aluminum nitride, calcium-for-aluminum substitution adjacent to a magnesium-for-aluminum substitution (Ca_Al–Mg_Al), charge -1, spin 1/2, about Cs symmetry, nucleus: N with 2 Al at 1.86 Å, 1 Mg at 2.08 Å and 1 Ca at 2.19 Å, with the most spin by r2SCAN on HSE06 geometries (remark: in a test radical the isotropic part was over 25% off the all-electron value) -> isotropic ¹⁴N hyperfine coupling a 41.5 MHz, axial ¹⁴N hyperfine coupling b (A∥ = a + 2b) 34.8 MHz